First-principles data

reaction CH2C* → CH2* + C* on Al/Cu-terminated η2-CuAl(001) (axes b < c < a) / rev-vdW-DF2 / transition-state C–C bond length for the bond being broken: 2.24 Å / modulus of the imaginary harmonic frequency of the transition structure on a rigid slab: 422 cm⁻¹ / Bader charge on the adsorbate in the transition state (net): -2.75 e / ΔE_ZPE‡ for the forward reaction: -0.10 eV